DFT results

| Compound | Symmetry | System | Functional | Remark | Result |
|---|---|---|---|---|---|
| Sb2Te3 | - | Te recoil, tetradymite, 3 × Sb coordination, 140-atom box at 0 K, r2SCAN+rVV10 equilibrium lattice, recoil about 3° off [11-20] and 42° off a bond, impact parameter 0.2 Å to the Te atom 4.3 Å downstream, one 8.29 eV trajectory | RPBE on r²SCAN geometries | not checked against measurements | potential energy over the perfect crystal's (at the trajectory's highest frame) 5.91 eV |
| single Ir-for-Ti substitution in the uppermost atomic plane of Ti(0001) | - | - | RPBE on rescaled rev-vdW-DF2 geometries | the same calculation in rev-vdW-DF2 missed its lab check on pure metals; magnetic, but relaxed without spin | substitution energy (Ir taken from solid Ir, Ti returned to solid Ti) -1.74 eV; segregation energy (from the like site 4.5 Å deep, negative if this site is favored) -0.39 eV |
| alpha-Al2O3 | R-3c | N on O's site next to Zr on Al's site, charge -1, spin 1/2, about C1 symmetry, nucleus: Al with 6 O at 1.80 to 2.02 Å, 3.21 Å from the atom with the most spin | DD-PBE0 on HSE06 geometries | the isotropic part lacks core polarization | isotropic ²⁷Al hyperfine coupling a 8.79 MHz; axial ²⁷Al hyperfine coupling b (A∥ = a + 2b) -0.67 MHz |
| CoAl | Pm-3m, #221 | sheared along [001] on (110) with all other stress components relaxed to a constant 2 GPa hydrostatic tension, stress and strain in excess of their hydrostatic values | r²SCAN | run without spin, though a magnetic state lies lower at the highest stress | volume change (at 21% shear strain) 3.2 %; volume change (at 24.5% shear strain) 4.2 %; volume change (at 28% shear strain) 5.2 %; volume change (at 31.5% shear strain) 6.3 %; volume change (at 35% shear strain) 7.4 % |
| monoclinic HfO2 | - | Sc_Hf–Sc_Hf, charge state 0 | r²SCAN | such values missed their lab check | initial-state O 1s binding-energy shift from the perfect crystal (one atom 5.7 Å from the defect's centre) 0.21 eV |
| cubic Y2O3 | - | O_i–O_i, charge -1, spin 1/2, about C1 symmetry, nucleus: Y with 7 O at 2.22 to 2.47 Å, 2.31 Å from the atom with the most spin | r²SCAN on HSE06 geometries | this charge is never the stable one; the isotropic part lacks core polarization | isotropic ⁸⁹Y hyperfine coupling a -6.35 MHz; axial ⁸⁹Y hyperfine coupling b (A∥ = a + 2b) -2.46 MHz |
| a free-standing (001) film of 6 cation layers cut from monoclinic (P21/c) ZrO2 | - | 2×1 cell, bare, doped with 1 Ti for Zr per 54 Å² cell, dopants in the middle layers | one-shot HSE06 on r²SCAN+rVV10 orbitals and geometries | not checked against measurements; the k-mesh can miss a band edge | ionisation energy (face with the higher vacuum level) 8.93 eV; ionisation energy (face with the lower vacuum level) 8.87 eV; electron affinity (face with the higher vacuum level) 3.64 eV; electron affinity (face with the lower vacuum level) 3.59 eV; computed band gap (counting any surface states) 5.28 eV |
| PtF6 adsorbed on Si-terminated PtSi(011) (b < a < c) precovered with 5.1 F nm⁻² | - | 1.58 nm² surface supercell | rev-vdW-DF2 | the surface itself rearranges; an adsorbed state may be short-lived | net Bader charge on the adsorbate -1.73 e; work function change on adsorption 0.99 eV; highest harmonic wavenumber of the adsorbate 649 cm-1 |
| reaction Ir(C2H4)2(acac)* → Ir(C2H4)2* + acac* on Ir(111) precovered with 23.0 B per nm² | - | 1.61 nm² cell, acac: acetylacetonate | r²SCAN+rVV10//rev-vdW-DF2 | the same calculation in rev-vdW-DF2 missed its lab check on clean surfaces' barriers; the layer has a lower arrangement that the search missed; the barrier may be too high, as the path starts above the reactants' lowest state; the search may have missed a lower arrangement of the layer; the saddle is mainly another motion than the bond's breaking; the clean surface's value is doubtful | energy of the transition state less that on the clean surface, both relative to the gas 0.27 eV |
| GaN(10-10), with one OH on each top Ga and one H on each top N, after replacing 2.0 OH per nm² by F | - | reaction OH(surface) + HF(g) → F(surface) + H2O(g), 0.99 nm² cell | rev-vdW-DF2//r²SCAN+rVV10 | not checked against measurements | mean reaction energy (from zero up to this coverage) -0.23 eV; mean reaction energy (from 1.0 per nm² up to this coverage) -0.24 eV |
| bare (100)-oriented copper surface | - | ordered monolayer of the sulfonic acid C4H10O3S (R-SO3H → RSO3* + ½ H2, R = butyl), 1-molecule cell, 3.94 molecules/nm² | rev-vdW-DF2 | - | number of gauche bonds in the tails 0 per cell; mean number of bonds to the surface 4 per molecule; mean bond length from the molecule's O to the surface's Cu 2.20 Å |
| CH3CHCH2 adsorbed on Si-terminated IrSi(011) (axes b < a < c) precovered with 15.3 Si per nm² | - | 1.57 nm² cell | rev-vdW-DF2 | this method missed its lab check on clean surfaces; the surface itself rearranges; the layer is metastable | adsorption energy (negative if bound) -1.79 eV; change in adsorption energy from the clean surface (positive if weaker) -0.63 eV |
| ferroelectric Pca2_1 Hf0.5Zr0.5O2(111) film sandwiched between Ru(0001) electrodes under short-circuit conditions | - | 6 cation planes thick, ordered alloy, hcp Ru strained to fit the film, abrupt single-domain model, polarization counted from cubic fluorite, polarized from bottom to top, with one added O atom just under cation plane 3 from the bottom (by its place in the cubic fluorite), one per 45 Å², neutral cell | RPBE on r²SCAN+rVV10 geometries | not checked against measurements; the defect may be spread over several sites; includes a change in the film far from the defect; includes a slide or shear of the stack; includes the electrode's rearranging | formation energy of the added O (relative to O2 at 0 K, uncorrected) -1.31 eV |
| Ga-Zn-O in the amorphous phase (Ga:Zn at. ratio 1:2) | - | Zn atom (bonded to 4 O; 3.21 Å from the defect) at an O vacancy (charge +2; the missing O was bonded to 4 Zn; nearest metals Zn at 2.4 Å, Zn at 2.5 Å, Zn at 2.7 Å, Zn at 2.8 Å and Zn at 3.2 Å) | HSE06 on r²SCAN geometries | such values missed their lab check; a learned potential made the glass; the sign means little, as η is near 1 | quadrupole coupling C_Q of ⁶⁷Zn -27.6 MHz |
| Ga-Zn-O in the amorphous phase (Ga:Zn at. ratio 1:5) | - | O atom (bonded to 4 Zn; 3.96 Å from the defect) at an O vacancy (charge 0; the missing O was bonded to 2 Ga and 1 Zn; nearest metals Ga at 1.3 Å, Ga at 1.5 Å, Zn at 2.6 Å, Zn at 3.1 Å and Zn at 3.1 Å) | r²SCAN | such values missed their lab check; a learned potential made the glass | quadrupole coupling C_Q of ¹⁷O 1.25 MHz; field-gradient asymmetry η 0.68 |
| oxygen vacancy near the a-ZrO2/a-Al2O3 interface | - | at a depth of 0.6 Å in amorphous ZrO2 from interface 1, 3-fold coordinated by Zr | TASK | one site in one model; the glass itself may hold the carrier; not converged with the cell's size; a lower structure may be missing; the same calculation in HSE06 missed its lab check | transition level above valence band of amorphous ZrO2 (+2/+1) 3.70 eV |